DFT results

Mg₄TaAg₅ in P4/mmm; r²SCAN; density ρ: 7.682 g/cm^3; mean nearest-neighbor separation: 2.854 angstrom; lattice constant a: 3.089 angstrom; lattice parameter c: 18.52 angstrom; average Ta-site bond length (12 nearest neighbors): 2.970 angstrom
TiCo₄Pt₃ in I4/mmm, at a pressure of 9 GPa; r²SCAN (remark: doubtful); density ρ: 14.13 g/cm^3; mean nearest-neighbor separation: 2.611 angstrom; average Pt-site bond length (8 nearest neighbors): 2.616 angstrom
Ag₂CuSbSe₄ in Pmm2; PBEsol; density ρ: 5.962 g/cm^3; mean nearest-neighbor separation: 2.474 angstrom
PbHfO₃ in I4/m; r²SCAN; density ρ: 8.538 g/cm^3; mean nearest-neighbor separation: 2.012 angstrom; lattice constant a: 13.08 angstrom; lattice parameter c: 3.943 angstrom; shortest interatomic distance involving Pb: 2.224 angstrom
Cu2CdGeS2Te2 in Ama2; r²SCAN; density ρ: 5.453 g/cm^3; mean nearest-neighbor separation: 2.420 angstrom; lattice constant a: 8.031 angstrom; b: 8.315 angstrom; lattice parameter c: 11.52 angstrom
Sm₂FeGe₄ in Amm2; PBEsol; density ρ: 7.784 g/cm^3; mean nearest-neighbor separation: 2.573 angstrom; lattice constant a: 4.175 angstrom; b: 4.305 angstrom; lattice parameter c: 15.36 angstrom; mean distance between the Sm site and its first-shell neighbors: 3.161 angstrom
WCo₅ in Cmmm; r²SCAN; density ρ: 11.73 g/cm^3; mean nearest-neighbor separation: 2.464 angstrom; lattice constant a: 3.522 angstrom; b: 10.84 angstrom; lattice parameter c: 3.548 angstrom; average W-site bond length (12 nearest neighbors): 2.544 angstrom
SrCu₂GeSb₂ in P3̄m1; r²SCAN; density ρ: 6.474 g/cm^3; mean nearest-neighbor separation: 2.820 angstrom; lattice constant a: 4.526 angstrom; lattice parameter c: 7.675 angstrom; average Ge-site bond length (12 nearest neighbors): 3.004 angstrom